Simulation summary

We ran a study of an altermagnet's splitting in HSE06 (with r2SCAN+rVV10's k-mesh correction) on CdMn2OSe2 (space group I-4m2) and found that its HSE06-calculated average altermagnetic (AM) splitting of opposite-spin bands is 0.326 eV.
We ran PBEsol+DMFT at 600 K on orthorhombic As2 Co1 Cs2 (space group Amm2) (double counting: following, kelvin: 600) and found that its share of the density of states projected onto magnetic ions at the poorer edge of that gap is 0.0 %.
When monoclinic As1 Sb2 Se2 (space group C2/m) is calculated with r2SCAN+rVV10, the theoretical density is 5.85 g/cm^3, the energy above the lowest-energy combination of other phases is 38 meV per atom and the atomization energy per atom is 2.97 eV atom⁻¹.
When rhombohedral F6 Hg1 Pt1 (space group R-3m) is calculated with DFT-HSE06, the E_form is -1.4 eV atom⁻¹.
When trigonal Hg1 I2 Mg1 (space group P-3m1) is calculated with r2SCAN+rVV10, the E_form is -0.8 eV atom⁻¹.
When orthorhombic Ge2 Ir4 K1 (space group Cmmm) is calculated with DFT-r2SCAN, the E_form is -0.1 eV atom⁻¹.
When NaPd2AlO6 (space group Cmcm) is calculated with r2SCAN+rVV10, the E_form is -1.5 eV atom⁻¹.
When SrHf2O4F2 (space group Pbcn) is calculated with DFT-HSE06, the computed bandgap energy is 6.9 eV.
When monoclinic Co2 Li1 Mn3 O8 (space group C2/m) is calculated with DFT-r2SCAN, the mean atomic volume is 10 Å³/atom.
We ran DFT-HSE06 on GdScO3 (space group Pnma) and found that its computed bandgap energy is 6.2 eV.
When K3SbO4 (space group I-42m) is calculated with DFT-PBE, the computed minimum vertical gap between the valence and conduction bands is 2.62 eV.
In the lab, W2C (P-3m1) shows a density of 17.34 g/cm³ (Mo2C type, x-ray). In the lab, W2C (hexagonal) shows a cohesive energy of 8.44 eV per atom (atomization energy from thermochemical data at 298 K). When anti-CdI2-type tungsten semicarbide is calculated with r2SCAN+rVV10, the theoretical density is 16.93 g/cm^3, the energy above the lowest-energy combination of other phases is 189 meV per atom, the atomization energy per atom is 8.12 eV atom⁻¹ and the density of states at the Fermi level is 0.45 per eV per atom.
When rhombohedral Mg1 O3 Re1 (space group R3c) is calculated with DFT-r2SCAN, the E_form is -2.1 eV atom⁻¹.
When rhombohedral Li4 Pb1 Sb2 (space group R-3m) is calculated with DFT-r2SCAN, the theoretical density is 5.00 g/cm^3, the energy above the lowest-energy combination of other phases is 26 meV per atom and the atomization energy per atom is 2.59 eV atom⁻¹.
We ran PBEsol+DMFT at 600 K on Rb2FeI4 (space group P-1) (double counting: following, kelvin: 600) and found that its share of the density of states projected onto magnetic ions at the poorer edge of that gap is 79 %.
When Li3ZnGe (space group R3m) is calculated with DFT-r2SCAN, the theoretical density is 3.64 g/cm^3, the energy above the lowest-energy combination of other phases is 42 meV per atom, the atomization energy per atom is 2.33 eV atom⁻¹ and the density of states at the Fermi level is 0.19 per eV per atom.
When tetragonal O6 Re1 Sr2 Ti1 (space group P4/m) is calculated with r2SCAN+U, the E_form is -2.9 eV atom⁻¹.
When tetragonal Al1 Mn1 Pt2 (space group P4/mmm) is calculated with DFT-r2SCAN, the magnetization μ_0M (r2SCAN) is 0.00 T.
When hexagonal Cu1 Ga3 Ni2 Sc3 (space group P-62m) (without spin polarization) is calculated with DFT-r2SCAN, the B0 is 116 GPa.
When cubic I6 Rb2 Tc1 (space group Fm-3m) is calculated with DFT-r2SCAN, the net magnetic moment μ is 0.0 μB/atom.
When tetragonal F1 Li1 O2 V2 (space group I4/mmm) (transition: Néel) is calculated with r2SCAN+rVV10 fit to orders, the Weiss temperature θ from a fit to spin-configuration energies is -2879 K.
We ran r2SCAN+rVV10 on monoclinic Cl1 Co1 I1 (space group Cc) and found that its theoretical density is 4.10 g/cm^3, its energy above the lowest-energy combination of other phases is 45 meV per atom and its atomization energy per atom is 3.21 eV atom⁻¹.
When Ba4NI4F (space group Pnnm) is calculated with DFT-HSE06, the computed bandgap energy is 2.2 eV.
We ran r2SCAN+U on tetragonal Cl5 Cs2 V1 (space group P4/mmm) and found that its mean atomic volume is 34 Å³/atom.